Computed values

* Y4Pd2Ag (space group R-3m), (10-11) surface plane, 8.4 Å slab: HSE06 hybrid DFT vacuum work function 2.8 eV
* HfCu2In, (110) thin film, thickness of about 9 Å, with substitution of the outermost Cu by Au: rev-vdW-DF2 vacuum work function 5.0 eV
* double perovskite La2CoMnO6 (space group P2_1/c), (010) surface plane, 10.8 Å slab: DFT (PBEsol) vacuum work function 4.6 eV
* Sr4Mg3, (110) thin film, thickness of about 9 Å, with substitution of the outermost Mg by Ca: DFT-LDA vacuum work function 1.4 eV